Relaxed structures from a DFT study of O2 adsorbed on Ir(211) precovered with 1.6 acac per nm²

They can include metastable forms and reference structures, such as a clean host or a free molecule. Learned potentials proposed many of the starting structures, and made any amorphous part.

A slab (C15H21Ir120O8, net moment 1.9 μB), relaxed in rev-vdW-DF2 with the first 60 atoms held:
164
Lattice="13.643 0 0 -2.7286 13.3674 0 0 0 27.5" pbc="T T F"
Ir 6.822 0 6
Ir -0.273 1.337 6
Ir 6.276 2.674 6
Ir -0.819 4.01 6
Ir 5.73 5.347 6
Ir -1.364 6.684 6
Ir 5.184 8.02 6
Ir -1.91 9.357 6
Ir 4.639 10.694 6
Ir -2.456 12.031 6
Ir 2.183 0.446 6.788
Ir 8.732 1.782 6.788
Ir 1.637 3.119 6.788
Ir 8.186 4.456 6.788
Ir 1.091 5.792 6.788
Ir 7.64 7.129 6.788
Ir 0.546 8.466 6.788
Ir 7.094 9.803 6.788
Ir 0 11.14 6.788
Ir 6.549 12.476 6.788
Ir 11.187 0.891 7.575
Ir 4.093 2.228 7.575
Ir 10.642 3.565 7.575
Ir 3.547 4.901 7.575
Ir 10.096 6.238 7.575
Ir 3.002 7.575 7.575
Ir 9.55 8.912 7.575
Ir 2.456 10.248 7.575
Ir 9.004 11.585 7.575
Ir 1.91 12.922 7.575
Ir 0 0 8.363
Ir 6.549 1.337 8.363
Ir -0.546 2.674 8.363
Ir 6.003 4.01 8.363
Ir -1.091 5.347 8.363
Ir 5.457 6.684 8.363
Ir -1.637 8.02 8.363
Ir 4.912 9.357 8.363
Ir -2.183 10.694 8.363
Ir 4.366 12.031 8.363
Ir 9.004 0.446 9.151
Ir 1.91 1.782 9.151
Ir 8.459 3.119 9.151
Ir 1.364 4.456 9.151
Ir 7.913 5.792 9.151
Ir 0.819 7.129 9.151
Ir 7.367 8.466 9.151
Ir 0.273 9.803 9.151
Ir 6.822 11.14 9.151
Ir -0.273 12.476 9.151
Ir 4.366 0.891 9.938
Ir 10.914 2.228 9.938
Ir 3.82 3.565 9.938
Ir 10.369 4.901 9.938
Ir 3.274 6.238 9.938
Ir 9.823 7.575 9.938
Ir 2.729 8.912 9.938
Ir 9.277 10.248 9.938
Ir 2.183 11.585 9.938
Ir 8.732 12.922 9.938
Ir 6.795 0 10.714
Ir 13.342 1.332 10.713
Ir 6.246 2.671 10.722
Ir 12.802 4.011 10.71
Ir 5.706 5.344 10.713
Ir 12.244 6.675 10.718
Ir 5.157 8.011 10.722
Ir 11.701 9.357 10.721
Ir 4.617 10.689 10.709
Ir 11.157 12.022 10.721
Ir 8.705 1.775 11.447
Ir 6.528 12.466 11.447
Ir 2.149 0.438 11.458
Ir 1.614 3.113 11.455
Ir 8.162 4.452 11.451
Ir 1.053 5.79 11.467
Ir 7.609 7.134 11.483
Ir 0.504 8.46 11.459
Ir 7.07 9.792 11.485
Ir -0.026 11.137 11.454
Ir 11.186 0.88 12.295
Ir 4.111 2.192 12.303
Ir 10.651 3.561 12.265
Ir 3.555 4.899 12.26
Ir 10.109 6.227 12.322
Ir 3.006 7.61 12.298
Ir 9.544 8.909 12.292
Ir 2.456 10.252 12.261
Ir 9.009 11.593 12.343
Ir 1.915 12.923 12.296
Ir 13.64 0.005 13.111
Ir 6.563 1.338 13.145
Ir -0.523 2.683 13.097
Ir 6.003 4.019 13.147
Ir 12.547 5.348 13.131
Ir 5.456 6.67 13.12
Ir -1.635 8.013 13.12
Ir 4.912 9.363 13.107
Ir -2.163 10.697 13.139
Ir 4.362 12.036 13.111
Ir 8.41 3.112 13.748
Ir 8.961 0.426 13.761
Ir 1.894 1.789 13.78
Ir 1.343 4.452 13.78
Ir 7.918 5.774 13.775
Ir 0.832 7.143 13.794
Ir 7.334 8.456 13.836
Ir 0.236 9.781 13.765
Ir 6.767 11.173 13.769
Ir -0.33 12.491 13.769
Ir 10.864 2.238 14.516
Ir 3.718 3.574 14.503
Ir 3.188 6.189 14.507
Ir 2.095 11.563 14.531
Ir 4.297 0.887 14.56
Ir 10.285 4.854 14.594
Ir 9.788 7.556 14.551
Ir 2.661 8.898 14.589
Ir 9.195 10.234 14.587
Ir 8.688 12.938 14.573
O 6.797 8.428 15.909
H 5.07 11.523 16.286
H 0.524 1.412 16.404
O 3.162 9.662 16.389
C 2.988 11.015 16.387
C 11.665 2.289 16.49
C 10.329 2.863 16.55
O 10.277 4.232 16.509
O 9.918 7.998 16.488
C 9.828 9.348 16.539
H -2.528 13.026 16.505
O 4.217 0.546 16.63
C 12.068 0.885 16.574
H 12.493 3.003 16.552
H -1.719 9.787 16.58
C 8.507 9.993 16.585
C 1.595 11.502 16.585
O 8.509 13.24 16.649
H 8.215 2.554 16.768
C 7.299 9.174 16.78
H 4.023 12.876 16.79
C -0.116 0.645 16.866
H 0.912 10.704 16.905
C 4.181 11.792 16.878
H 9.222 1.114 17.153
C 9.155 2.207 17.222
C 11.023 10.01 17.171
H 8.499 10.93 17.155
H 10.885 11.095 17.239
C 1.3 12.798 17.196
H 4.371 11.536 17.936
H 0.017 0.692 17.963
H 5.638 8.761 18.068
C 6.643 9.195 18.124
H 11.16 9.596 18.185
H 9.153 2.503 18.286
H 6.608 10.221 18.519
H -0.325 12.398 18.511
C 0.695 12.817 18.567
H 7.264 8.605 18.821
H 3.366 0.475 18.95
H 1.262 12.177 19.258
O 8.967 12.15 19.573
O 7.76 12.381 19.694

A slab (C15H21Ir120O6), relaxed in rev-vdW-DF2 with the first 60 atoms held:
162
Lattice="13.643 0 0 -2.7286 13.3674 0 0 0 27.5" pbc="T T F"
Ir 6.822 0 6
Ir -0.273 1.337 6
Ir 6.276 2.674 6
Ir -0.819 4.01 6
Ir 5.73 5.347 6
Ir -1.364 6.684 6
Ir 5.184 8.02 6
Ir -1.91 9.357 6
Ir 4.639 10.694 6
Ir -2.456 12.031 6
Ir 2.183 0.446 6.788
Ir 8.732 1.782 6.788
Ir 1.637 3.119 6.788
Ir 8.186 4.456 6.788
Ir 1.091 5.792 6.788
Ir 7.64 7.129 6.788
Ir 0.546 8.466 6.788
Ir 7.094 9.803 6.788
Ir 0 11.139 6.788
Ir 6.549 12.476 6.788
Ir 11.187 0.891 7.575
Ir 4.093 2.228 7.575
Ir 10.642 3.565 7.575
Ir 3.547 4.901 7.575
Ir 10.096 6.238 7.575
Ir 3.002 7.575 7.575
Ir 9.55 8.912 7.575
Ir 2.456 10.248 7.575
Ir 9.004 11.585 7.575
Ir 1.91 12.922 7.575
Ir 0 0 8.363
Ir 6.549 1.337 8.363
Ir -0.546 2.674 8.363
Ir 6.003 4.01 8.363
Ir -1.091 5.347 8.363
Ir 5.457 6.684 8.363
Ir -1.637 8.02 8.363
Ir 4.912 9.357 8.363
Ir -2.183 10.694 8.363
Ir 4.366 12.031 8.363
Ir 9.004 0.446 9.151
Ir 1.91 1.782 9.151
Ir 8.459 3.119 9.151
Ir 1.364 4.456 9.151
Ir 7.913 5.792 9.151
Ir 0.819 7.129 9.151
Ir 7.367 8.466 9.151
Ir 0.273 9.803 9.151
Ir 6.822 11.139 9.151
Ir -0.273 12.476 9.151
Ir 4.366 0.891 9.938
Ir 10.914 2.228 9.938
Ir 3.82 3.565 9.938
Ir 10.369 4.901 9.938
Ir 3.274 6.238 9.938
Ir 9.823 7.575 9.938
Ir 2.729 8.912 9.938
Ir 9.277 10.248 9.938
Ir 2.183 11.585 9.938
Ir 8.732 12.922 9.938
Ir 6.794 0.002 10.716
Ir 13.342 1.332 10.712
Ir 6.244 2.673 10.723
Ir 12.803 4.01 10.713
Ir 5.705 5.345 10.715
Ir 12.244 6.676 10.717
Ir 5.157 8.012 10.722
Ir 11.702 9.357 10.721
Ir 4.617 10.689 10.71
Ir 11.156 12.023 10.72
Ir 8.7 1.777 11.45
Ir 6.525 12.47 11.444
Ir 2.147 0.438 11.46
Ir 1.614 3.113 11.457
Ir 8.161 4.454 11.451
Ir 1.053 5.79 11.467
Ir 7.609 7.135 11.486
Ir 0.505 8.46 11.458
Ir 7.068 9.791 11.486
Ir -0.024 11.138 11.454
Ir 11.184 0.883 12.28
Ir 4.107 2.193 12.304
Ir 10.647 3.563 12.262
Ir 3.556 4.898 12.261
Ir 10.11 6.228 12.322
Ir 3.006 7.608 12.299
Ir 9.547 8.908 12.287
Ir 2.458 10.253 12.262
Ir 9.011 11.596 12.331
Ir 1.914 12.923 12.297
Ir 13.64 0.001 13.114
Ir 6.562 1.342 13.149
Ir -0.53 2.676 13.095
Ir 6.001 4.021 13.147
Ir 12.549 5.349 13.131
Ir 5.457 6.674 13.122
Ir -1.633 8.012 13.119
Ir 4.915 9.365 13.111
Ir -2.162 10.695 13.132
Ir 4.361 12.038 13.107
Ir 8.966 0.436 13.764
Ir 1.892 1.787 13.786
Ir 8.408 3.119 13.755
Ir 1.34 4.449 13.78
Ir 7.925 5.774 13.779
Ir 0.832 7.142 13.794
Ir 7.339 8.459 13.837
Ir 0.238 9.781 13.765
Ir 6.77 11.184 13.766
Ir -0.331 12.491 13.772
Ir 10.884 2.229 14.528
Ir 3.715 3.574 14.505
Ir 3.186 6.188 14.507
Ir 2.098 11.564 14.533
Ir 4.297 0.888 14.562
Ir 10.296 4.856 14.585
Ir 9.787 7.557 14.556
Ir 2.662 8.896 14.588
Ir 9.195 10.246 14.577
Ir 8.637 12.934 14.56
O 6.834 8.436 15.923
H 5.08 11.51 16.273
C 11.923 2.412 16.364
H 12.655 3.229 16.391
O 3.168 9.658 16.391
C 2.997 11.011 16.381
C 10.521 2.882 16.533
O 10.359 4.236 16.507
O 10.004 8.076 16.471
C 9.873 9.424 16.497
H -1.68 9.875 16.534
O 9.227 13.366 16.548
O 4.229 0.548 16.637
C 8.527 10.028 16.58
C 1.606 11.504 16.587
C 12.456 1.143 16.821
H 0.919 1.207 16.811
C 7.335 9.191 16.787
H 4.041 12.87 16.773
H 0.923 10.708 16.911
C 4.194 11.786 16.867
H 8.493 2.374 16.994
H 10.914 11.235 17.05
C 11.055 10.146 17.094
H 8.51 10.959 17.16
C 1.328 12.798 17.205
H 9.665 1.065 17.333
C 9.504 2.151 17.367
C 0.109 1.154 17.569
H 4.383 11.531 17.926
H 0.234 0.223 18.136
H 5.666 8.796 18.071
C 6.682 9.202 18.136
H 11.184 9.825 18.143
H 0.209 2.031 18.221
H 9.571 2.502 18.411
H 6.67 10.218 18.554
H -0.186 12.279 18.617
C 0.778 12.814 18.601
H 7.285 8.575 18.816
H 3.361 0.476 18.95
H 1.448 12.272 19.286
